amorphous 1:1:2 indium-gallium-zinc oxide, O atom (bonded to 2 Ga and 2 Zn; to 2 Ga and 1 Zn without the defect; 2.92 Å from the defect) at an O vacancy (charge 0; the missing O was bonded to 2 In and 2 Zn; nearest metals Zn at 1.7 Å, In at 2.2 Å, In at 2.6 Å, Zn at 3.0 Å and Ga at 3.1 Å) by LAK on r²SCAN geometries (remark: such values missed their lab check; a learned potential made the glass) -> ¹⁷O quadrupolar coupling constant C_Q 2.98 MHz
beta-Si3N4, complex of nitrogen-site oxygen and a vacant nitrogen site (ON–VN), charge +1, spin 1/2, on the N site with 3 Si at a mean 1.73 Å and the N site with 3 Si at a mean 1.74 Å, about Cs symmetry, nucleus: Si with 3 N at 1.71 Å, 2.51 Å from the atom with the most spin by DD-PBE0 on HSE06 geometries (remark: this charge is never the stable one) -> integrated spin magnetization in the atom's Voronoi volume 0.221 electrons
aqueous Si(OSiH3)(OH)2-OSiH3 + HF reaction (Si–O cleavage, SiO2 cluster model), associative attack at 1 molar etchant, with 4 more water molecules included explicitly by r²SCAN-D4/SMD//B3LYP-D4 (remark: this method missed its lab check; in ωB97M-V/SMD it lies below a neighboring minimum, so is no barrier from that side) -> G(TS2) − G(separated reactants) for H transfer at 25 °C 37.1 kJ mol⁻¹, ΔG(separated reactants → Si-O cleavage TS3) at 25 °C 43.3 kJ mol⁻¹
amorphous 1:2:1 indium-gallium-zinc oxide, Zn atom (bonded to 4 O; 3.82 Å from the defect) at an O vacancy (charge 0; the missing O was bonded to 1 In, 2 Ga and 1 Zn; nearest metals In at 1.4 Å, Ga at 1.8 Å, Zn at 2.5 Å, Ga at 2.5 Å and Ga at 3.5 Å) by r2SCAN meta-GGA (remark: such values missed their lab check; a learned potential made the glass) -> zinc-67 quadrupolar coupling C_Q -22.0 MHz, asymmetry parameter η of the electric field gradient tensor 0.59
low-density a-InGaZnO4 (ρ = 4.75 g/cm³), O atom (bonded to 2 In and 1 Ga; 2.64 Å from the defect) at interstitial H (charge -1; as H on metal; nearest metals Zn at 1.7 Å, In at 2.1 Å, Zn at 2.9 Å, In at 2.9 Å and Ga at 3.3 Å) by HSE06 on r²SCAN geometries (remark: such values missed their lab check; a learned potential made the glass; usually not the lowest form at this charge) -> ¹⁷O quadrupolar coupling constant C_Q 5.41 MHz
amorphous In-Ga-Zn oxide (In:Ga:Zn = 2:1:2), O atom (bonded to 1 In and 3 Zn; 3.34 Å from the defect) at an O vacancy (charge +2; the missing O was bonded to 1 In, 1 Ga and 1 Zn; nearest metals Zn at 2.3 Å, Ga at 2.7 Å, In at 3.0 Å, In at 3.1 Å and Ga at 3.4 Å) by HSE06 on r²SCAN geometries (remark: such values missed their lab check; a learned potential made the glass) -> ¹⁷O quadrupolar coupling constant C_Q -2.85 MHz
TaB2 in P6/mmm, No. 191, interstitial cobalt (Co_i) by optB86b-vdW on r²SCAN geometries (remark: not checked against measurements; it pushes an atom of B off its site) -> solution energy of Co relative to bulk Co 3.85 eV
Cu in Fm-3m, No. 225, Ru impurity on the (111) surface, substitutional Ru in the Cu edge row of a close-packed step (type B, triangular microfacet), Ru–Ru spacing 7.6 Å along the step, unreconstructed vicinal (332) with 11.7 Å terraces by DFT (PBEsol) (remark: converged only to about 0.04 eV) -> work function minus that of the bare surface 0.08 eV
adsorbate-free W(100), one impact of a neutral 25 eV He atom, incident along the normal, on a line that passes 1.46 Å from W at the top and 1.59 Å from W at the top, slab at 0 K by PBEsol on r²SCAN geometries (remark: not checked against measurements; one trajectory, not a mean; too near zero to tell its sign) -> net impact-induced energy change after slab relaxation, counting departed species at rest and taking the unimpacted slab plus free projectile as zero -0.01 eV
aluminum (100) surface, bare before adsorption, with 18.9 × 10¹⁴ F atoms/cm² adsorbed, reaction HF(g) → F(surface) + 1/2 H2(g), 1.27 nm² supercell by rev-vdW-DF2//r²SCAN+rVV10 (remark: r2SCAN+rVV10 missed its lab check; a rebuilt layer, which a real surface needn't reach) -> mean ΔE_rxn from zero up to this coverage -1.92 eV
free-standing HfO2 slab (parent phase: tetragonal P42/nmc, orientation: (101), cation layers: 5), Miller indices referred to a 3.6 × 3.6 × 5.2 Å cell, 5 H2O adsorbed per 45 Å² surface cell on each side by r²SCAN on r²SCAN+rVV10 geometries (remark: not checked against measurements; it may have no barrier to the lower form; only metastable) -> formation energy relative to monoclinic P21/c bulk and gas-phase H2O at 0 K -15.2 meV per cation
amorphous Al2O3 surface with an OH density of 7.2 nm⁻², reaction Mo(CO)6 → Mo(CO)5* + CO at a full inhibitor layer of isopropanol (bound by iPrOH + OH* → C3H7O* + H2O; 3.6 per nm²), less one molecule per cell,, surface cell area 1.11 nm², p = 10 Pa by transition-state theory on rev-vdW-DF2//r²SCAN+rVV10 (remark: not checked against measurements; one patch of a glass that a learned potential made; the slab has a lower form; with estimated vibrations) -> log10 of the first-order rate constant for reaction of the adsorbed species, in s⁻¹, at 250 °C -3.4
sinoite (Si2N2O), silicon-site antimony (SbSi), charge +1, atom: N with 2 Si at 1.73 to 1.74 Å and 1 Sb at 1.92 Å, 1.9 Å from the defect by PBEsol ΔSCF on r²SCAN geometries (remark: such values missed their lab check) -> N 1s XPS chemical shift relative to the defect-free host 1.19 eV
the gas-phase dissociative electron attachment e⁻ + nBuSH → nBu + SH⁻, parent molecule: 1-butanethiol by B2GP-PLYP-D3(BJ)//ωB97X-D3(BJ) (remark: not checked against measurements) -> thermochemical reaction threshold ΔE(0 K) 0.87 eV
BaTiO3 with the perovskite structure, (001) thin film, 0% in-plane biaxial strain, R3m, pseudocubic setting with a ≤ b, single domain, clamped cell, 0 K by DFT (PBEsol) (remark: the same calculation in r2SCAN+rVV10 missed its lab check; the cell is polar, so this may be a frozen ferroelectric's response) -> large-signal εr (E ⊥ film plane, ±1 MV/cm) 64.9, out-of-plane polarization change ΔP⊥ under a field of 1 MV/cm applied in the stiffer sense 4.15 μC/cm2, energy-storage density W at 1 MV/cm normal to the film in the stiffer sense 1.96 J/cm³
N on O's site in amorphous In-Zn oxide (In:Zn = 1:2), at an O site originally bonded to Zn at 2.02 Å, Zn at 2.04 Å, In at 2.09 Å, In at 2.16 Å, Fermi level at the conduction band minimum, against ½N2 and ½O2 by DD-PBE0 (remark: a learned potential made the glass; not checked against measurements, and a related check on crystals missed; one site in one model) -> formation energy in charge state +1 5.52 eV, formation energy in charge state -1 4.06 eV
isolated neutral Cr–Pb diatomic system, lowest unrestricted SCF solution located by scalar-relativistic r²SCAN (remark: spin-contaminated, so the true ground state's may differ) -> N↑ − N↓ at 0.5 Å separation 0.00, N↑ − N↓ at 1 Å separation 0.00, N↑ − N↓ at 1.1 Å separation 0.00, N↑ − N↓ at 1.2 Å separation 2, N↑ − N↓ at 1.3 Å separation 4, N↑ − N↓ at 1.4 Å separation 4
TaCp adsorbed on N-terminated ε-TaN(10-11) by optB88-vdW//rev-vdW-DF2 (remark: the same calculation in rev-vdW-DF2 missed its lab check) -> formation energy relative to Ta(s), CH4(g) and H2(g) 3.89 eV
gas-phase dissociative ionization e⁻ + Ni(CO)3(NCMe) → Ni(CO)3⁺ + MeCN + 2 e⁻, NCMe: acetonitrile by ωB97M-V//ωB97X-D3(BJ) (remark: not checked against measurements; far from the other functionals; the double hybrid and the other functionals disagree) -> thermochemical reaction threshold ΔE(0 K) 8.08 eV
Ni2Si in Pnma, No. 62, nickel-site tungsten (WNi), 4c Ni position, closest atom Si at 2.32 Å by PBEsol + defect scattering theory (remark: not checked against measurements) -> direction-averaged residual resistivity per atomic percent in the dilute limit 34.2 μΩ cm per at.%
atomic oxygen on the cobalt/silicon-terminated (100) face of CoSi precovered with silicon at 13.7 atoms/nm², supercell area of 1.17 nm² by optB88-vdW//rev-vdW-DF2 (remark: the same calculation in rev-vdW-DF2 missed its lab check on clean surfaces) -> formation energy (reference species: H2O(g), H2(g)) -1.63 eV, coverage-induced change in adsorption energy from the clean surface (positive if weaker) -1.06 eV
N on O's site in amorphous In-Ga oxide (In:Ga = 3:1), at an O site originally bonded to Ga at 1.82 Å, In at 2.23 Å, In at 2.24 Å by HISS (remark: a learned potential made the glass; not checked against measurements, and a related check on crystals missed; a single hole may be bound too weakly; one site in one model) -> Ec − ε(0/1+) 0.94 eV, Ec − ε(1-/0) 0.76 eV, ε(0/1+) − Ev 2.27 eV, ε(1-/0) − Ev 2.44 eV
electron-induced fragmentation of gas-phase BaBr into Br⁺, a neutral barium atom and 2 outgoing electrons by CCSD(T)//ωB97X-D3(BJ) (remark: not checked against measurements) -> thermochemical reaction threshold ΔE(0 K) 15.60 eV
ClF3 adsorbed on chlorinated rutile TiO2(110), with 2.6 terminal Cl and 2.6 bridging Cl per nm², coverage 0.87 per nm², intact by rev-vdW-DF2//r²SCAN+rVV10 (remark: not checked against measurements; depends on the slab's thickness; at best metastable, as a reacted form is lower in r2SCAN+rVV10) -> E_ads (negative for stable adsorption) -1.00 eV
unimolecular decomposition of CF3CH=CHF to CHFCHCF2 + F in the gas phase, parent molecule: (E)-1,3,3,3-tetrafluoropropene by CCSD(T)//ωB97X-D3(BJ) (remark: not checked against measurements) -> bond strength (BDE, 0 K) 5.04 eV
[Sn(C3H4N2)(OH)(H2O)]+ in water, trigonal pyramidal, singlet, ligand bound by 1 ring N, protonated at ring N; ligand, in any protonation state: imidazole by B3LYP-D4/C-PCM with 12 explicit outer waters -> Sn–N(ligand ring) bond length (mean) 2.282 Å, d_avg(Sn–OH) 2.104 Å, average Sn–OH₂ bond length 2.246 Å, H-bond count with outer waters (solute as donor) 4, number of H-bonds accepted by the solute from the outer waters 2
TiN/Ru(10-11) interface with hcp Ru and a thin melt-quenched TiN layer, 44 at./nm² overlayer, 2-sample average, termination with as-cut d12 = 0.34 Å, surface cell A = 105 Å² by r2SCAN meta-GGA (remark: not checked against measurements; a learned potential made the layer; so thin a layer can crystallize, which makes the result depend on the cell) -> k∥-conserving fraction of electron reflection 0.33, interband reflection probability of electrons 0.63
hydrogenated amorphous SiCN with 39 atomic percent hydrogen (simulated as Si36N22C28H54), reaction Si-H + HCl → Si-Cl + H2 of one molecule with one Si-H bond, at one 1.5 Å bond picked as typical, with the attacked Si bonded to 1 H, 1 N and 2 C, and the leaving H to 1 Si, at the transition state by r²SCAN+rVV10 (remark: the glass is a bond-switching model) -> net charge on the attacked Si by Bader partitioning 2.74 e, partial charge (Bader) on the leaving H -0.19 e, Bader charge of the molecule-derived Cl -0.72 e, net atomic charge of the transferred H from Bader analysis 0.12 e
Si–O bond scission by H3PO4(aq) at Si(OH)2-O in the Si(OH)2O(SiH2O) ring model of strained SiO2, associative attack at 1 molar etchant, with 3 more water molecules included explicitly by LC-ωPBE-D3(BJ)/SMD//B3LYP-D4 (remark: this method missed its lab check) -> overall free-energy barrier ΔG‡ (25 °C, largest climb from the reactants or any earlier minimum) 25.8 kJ mol⁻¹, log10 of the reaction rate per bond in 1/s from the Eyring equation at 25 °C with 1 M etchant 8.3
transition state 2 for aqueous-phase rupture of the Ga–Sb bond by H₂O in a Ga(OH)2(H2O)-SbH2 cluster representing GaSb, 3 further explicit waters, in pure water, hydrolysis; at this point: Ga-O forms and Ga-Sb breaks by ωB97M-V/SMD//B3LYP-D4 -> WBI of the Ga–Sb bond to the leaving group 0.66, IAO-derived charge of the gallium center 1.12 e, IAO charge on the leaving Sb 0.66 e, Wiberg index for the partially formed Ga-O bond 0.11
the gas-phase dissociative ionization e⁻ + GeF2(OH) → GeF(OH) + F⁺ + 2 e⁻ by CCSD(T)//ωB97X-D3(BJ) (remark: not checked against measurements) -> thermochemical reaction threshold ΔE(0 K) 20.27 eV
an O vacancy in amorphous In-Ga-Zn oxide (In:Ga:Zn = 3:1:2), 168-atom sample no. 2 by HISS + transition-state theory with r²SCAN prefactors (remark: a learned potential made the glass; not checked against measurements) -> Ea(D) of the defect (q = +2, 100–400 °C) 1.28 eV, base-10 logarithm of the diffusivity prefactor D0 in cm²/s in the +2 charge state, 100–400 °C -1.6